β-Si3N4, (C_Si + P_Si) complex, charge 0, spin 1/2, about C1 symmetry, nucleus: Si with 4 N at 1.72 to 1.74 Å, 2.52 Å from the atom with the most spin; hybrid DFT (HSE06) (remark: the isotropic part lacks core polarization); isotropic ²⁹Si hyperfine coupling a: -70.9 MHz; axial ²⁹Si hyperfine coupling b (A∥ = a + 2b): -3.84 MHz
c-Si, (N_i + O_i) complex, charge 0, spin 1/2, about Cs symmetry, nucleus: Si with 1 N at 1.75 Å and 3 Si at 2.32 to 2.42 Å, 2.72 Å from the atom with the most spin; hybrid DFT (HSE06) (remark: this charge is never the stable one; the isotropic part lacks core polarization); isotropic ²⁹Si hyperfine coupling a: -36.1 MHz; axial ²⁹Si hyperfine coupling b (A∥ = a + 2b): -1.65 MHz
α-quartz SiO2 (space group P3221), interstitial Si, charge +3, spin 1/2, about C1 symmetry, nucleus: Si with 4 O at 1.58 to 1.79 Å, part of the defect, 3.64 Å from the atom with the most spin; PBEsol on HSE06 geometries (remark: this charge is never the stable one; the isotropic part lacks core polarization); isotropic ²⁹Si hyperfine coupling a: -11.0 MHz; axial ²⁹Si hyperfine coupling b (A∥ = a + 2b): -1.27 MHz
4H-SiC (space group P63mc), vacancy of Si next to interstitial F, 4H polytype, charge -1, spin 1, on the hexagonal site of Si, about Cs symmetry, nucleus: Si with 4 C at 1.82 to 1.90 Å, 1.82 Å from the atom with the most spin; hybrid DFT (HSE06) (remark: the isotropic part lacks core polarization); isotropic ²⁹Si hyperfine coupling a: 11.7 MHz; axial ²⁹Si hyperfine coupling b (A∥ = a + 2b): 0.29 MHz